rock-salt LaS (space group Fm-3m) | MACE-MPA-0 (machine-learned potential) | shear modulus (Hill average) 39.33 GPa | Young's modulus (Hill average) 101.6 GPa | elastic constant C11 187.8 GPa | elastic constant C12 28.07 GPa | elastic constant C44 23.44 GPa | Poisson's ratio (Hill average) 0.292
CdFe4Mn2Pb (space group R-3m) | GGA-PBEsol | net magnetic moment 1.8 μB/atom
Co3NiB2 (space group Fmm2), +1.5% uniaxial strain along [010], other dimensions held | GGA-PBE | net magnetic moment 0.5 μB/atom
Be5CoO6 (space group Cm) | LDA (remark: not the ground state) | net magnetic moment 0.2 μB/atom